- β-aluminum titanate (space group #63): rigid-ion Morse (force field) (remark: doubtful: it relaxed to a cell whose proportions differ from the given one's by over 8%) Hill shear modulus 86.96 GPa, aggregate Young's modulus Y (VRH) 225.6 GPa, VRH Poisson's ratio 0.297, polycrystalline longitudinal sound velocity 9.035 km/s, aggregate shear-wave velocity VS 4.854 km/s, Debye characteristic temperature from elastic data 743.4 K; vs expt.: Young's modulus = 17 GPa (ceramic), Poisson's ratio = 0.3 (300 to 1260 K, mean over range, likely microcracked ceramic)
- ZrSi₂ (zirconium disilicide) (space group #70), (001) surface, 11.2 Å slab: PBE (remark: doubtful: it includes the strain energy of another functional's geometry) surface energy σ 1.68 J m⁻²
- CuRh2Se4 (space group I41/amd), neutral Se vacancy, 28-atom cell, from the pure elements: AM05 (remark: doubtful: it includes the strain energy of another functional's geometry) defect formation enthalpy ΔHf 2.14 eV
- V₂CP MAX phase (space group #194), (112̄0) surface, 4.6 Å slab: PBEsol calculated energy gap 0.00 eV